With HSE06 on r²SCAN geometries, we obtain for an In atom (bonded to 5 O; to 6 O without the defect; 2.64 Å from the defect) at an O vacancy (charge +2; the missing O was bonded to 2 In, 1 Ga and 1 Zn; nearest metals Ga at 2.2 Å, In at 2.3 Å, In at 2.6 Å, Zn at 3.7 Å and Zn at 3.7 Å) in amorphous InGaZnO4 of low density (5.53 g/cm³) (remark: such values missed their lab check, which had only other elements; a learned potential made the glass; includes a lasting rearrangement of the glass) a ¹¹⁵In nuclear quadrupole coupling constant (C_Q) of -164 MHz.